Task: estimate the harmonic transition-state theory on r2SCAN+rVV10//rev-vdW-DF2 result for HCOOH(ads) → HCOO(ads) + H(ads) on Ru(0001) at a CH3 precoverage of 5.9 nm⁻² (lateral cell area: 1.02 nm²) (remark: the same calculation in rev-vdW-DF2 missed its lab check on clean surfaces' barriers; any barrier to entering the layer is left out).
Answer: log10 of the reactive sticking probability at 300 °C, assuming no blocking by the layer 0.0

Task: estimate the harmonic transition-state theory on RPBE//rev-vdW-DF2 result for the reaction Ni(EtCp)2* → Ni(cyclo[C(CHCH3)CHCHCHCH])(EtCp)* + H* on Ni/Si-terminated NiSi(111) precovered with 2.6 H per nm² (lateral cell area: 1.54 nm²) (remark: any barrier to entering the layer is left out; may be too fast, as any rise to the separated fragments isn't counted).
Answer: log10 of the reactive sticking probability at 300 °C, assuming no blocking by the layer -12.5

Q: What does harmonic transition-state theory on rev-vdW-DF2 give for the reaction Mo(PhEt)2* → Mo(PhEt)* + PhEt* on Mo(110) precovered with 4.6 NH per nm² (1.75 nm² cell, PhEt: ethylbenzene) (remark: this method missed its lab check on clean surfaces' barriers; the path may rise further; any barrier to entering the layer is left out; only an estimate, as no saddle converged; may be too fast, as any rise to the separated fragments isn't counted)?
A: The log10 of the reactive sticking probability at 300 °C, assuming no blocking by the layer is -3.1.

Q: What does harmonic transition-state theory on RPBE//rev-vdW-DF2 give for H2* → 2 H* on O-precovered Ir(211) (9.1 O/nm²) (lateral cell area: 1.09 nm²) (remark: the layer has a lower arrangement that the search missed; the search may have missed a lower arrangement of the layer; the saddle is mainly another motion than the bond's breaking)?
A: The log10 of the reactive sticking probability at 300 °C, assuming no blocking by the layer is -4.1.

Q: What does harmonic transition-state theory on rev-vdW-DF2 give for CH3CH(CH3)OH* → CH3C(CH3)OH* + H* on Rh(111) already carrying 9.9 × 10¹⁴ F adatoms/cm² (lateral cell area: 1.01 nm²) (remark: this method missed its lab check on clean surfaces' barriers; the barrier may be too high, as the path starts above the reactants' lowest state; any barrier to entering the layer is left out; only an estimate, as no saddle converged; may be too fast, as any rise to the separated fragments isn't counted)?
A: The log10 of the reactive sticking probability at 300 °C, assuming no blocking by the layer is -0.4.

Q: What does harmonic transition-state theory on RPBE//rev-vdW-DF2 give for the reaction SiH3N(CH3)2* → N(CH3)2* + SiH3* on Si-terminated TaSi2(10-12) precovered with 7.9 Br per nm² (1.53 nm² cell) (remark: the layer has a lower arrangement that the search missed; the saddle has no imaginary mode on a rigid slab; the surface itself rearranges; the layer rearranges into a higher form than its reference, and a lower one may exist; may include a further rebuilding of the surface; a lower path, on which other bonds change too, may exist; may be too fast, as any rise to the separated fragments isn't counted)?
A: The log10 of the reactive sticking probability at 300 °C, assuming no blocking by the layer is -52.7.